## IrKS$_{2}$ (No. 166)
DFT (PBEsol) results
computed direct gap E$_{g}$,dir: 1.323 eV

## AlB$_{3}$Ga$_{4}$N$_{8}$ (No. 25)
r2SCAN0 results
computed direct gap E$_{g}$,dir: 5.219 eV

## titanium(IV) nitride (Ti$_{3}$N$_{4}$) (No. 62), lattice parameters set to Zr$_{3}$N$_{4}$ values
HSEsol+SOC results
remark: doubtful: a control may not isolate what it is meant to, or may not be quite as described
computed direct gap E$_{g}$,dir: 1.789 eV

## Al$_{2}$Ga$_{3}$P$_{4}$Sb (No. 44), (001) biaxial strain, ε = +1.5%
OFR2 results
computed direct gap E$_{g}$,dir: 0.904 eV

## CdO$_{6}$Sc$_{2}$Sn (No. 146), +1% strain along [0001], no Poisson relaxation
r2SCANh results
computed direct gap E$_{g}$,dir: 4.077 eV
median of the optical transition energies: 9.178 eV

## Cl$_{6}$InK$_{4}$Tl (No. 12), (010) biaxial strain, ε = +1%
CAM-B3LYP results
computed direct gap E$_{g}$,dir: 7.130 eV

## double perovskite strontium aluminum tantalate (No. 225), +2% strain along [110], no Poisson relaxation
DFT (PBEsol) results
computed direct gap E$_{g}$,dir: 3.518 eV

## RbRhS$_{2}$ (No. 166)
r2SCANh results
computed direct gap E$_{g}$,dir: 2.219 eV

## SrB2PtO6 (R-3)
r2SCAN meta-GGA results
computed direct gap E$_{g}$,dir: 2.810 eV

## selenium dioxide (SeO$_{2}$) (No. 225)
HSE06+D3(BJ) results
computed direct gap E$_{g}$,dir: 2.305 eV

## C$_{7}$H$_{5}$Br$_{2}$NO$_{2}$ (No. 2), +3% strain along [001], no Poisson relaxation
r2SCAN+D3(BJ) results
computed direct gap E$_{g}$,dir: 2.970 eV

## HMgOF (Pmn21)
QSGW results
computed direct gap E$_{g}$,dir: 10.32 eV

## CIn$_{2}$S (No. 122), +3% axial strain in the [110] direction
HSE06 hybrid DFT results
computed direct gap E$_{g}$,dir: 1.429 eV
median of the optical transition energies: 5.837 eV
ΔE vs. the undeformed cell: 5.836 meV per atom
uniaxial tensile stress (negative in compression): 2.993 GPa

## CuN$_{2}$P (No. 122), (100) biaxial strain, ε = +0.8%
GW (G₀W₀@HSE06) results
computed direct gap E$_{g}$,dir: 3.734 eV

## Ge$_{4}$Si$_{7}$Sn (No. 156), (0001) biaxial strain, ε = +3%
B1WC results
computed direct gap E$_{g}$,dir: 0.580 eV

## SrAg6F8 (R-3)
HSEsol results
computed direct gap E$_{g}$,dir: 2.410 eV

## LaSb (P63/mmc)
HSE12 results
computed direct gap E$_{g}$,dir: 0.808 eV

## BeHgZn2Te4 (R3m)
CAM-B3LYP results
computed direct gap E$_{g}$,dir: 4.335 eV

## InO$_{3}$Sb (No. 62), shear strain of +3.6% between the [010] and [001] directions
GW (G₀W₀@r2SCAN) results
computed direct gap E$_{g}$,dir: 3.050 eV

## Hg$_{2}$S$_{7}$Zn$_{5}$ (No. 119)
HSE06 hybrid DFT results
computed direct gap E$_{g}$,dir: 1.737 eV
reciprocal of the direction-averaged inverse hole effective mass: 0.504 mₑ

## Sc2BiSbSe6 (Cm), +4.5% shear strain between [001] and [010]
DFT-LDA results
computed direct gap E$_{g}$,dir: 1.003 eV

## monoclinic scandium oxide, P = 1.5 GPa
DFT (PBEsol) results
computed direct gap E$_{g}$,dir: 3.811 eV
experimental value: Sc2O3 (Ia-3) at ambient pressure: band gap = 6.0 eV (approximate)

## AlAsBiP (No. 8)
HSE06 hybrid DFT results
computed direct gap E$_{g}$,dir: 1.105 eV

## C$_{2}$Cl$_{4}$N$_{3}$P (No. 63), (001) biaxial strain, ε$_{∥}$ = +1%, ε$_{⊥}$ = 0
optB86b-vdW results
computed direct gap E$_{g}$,dir: 3.765 eV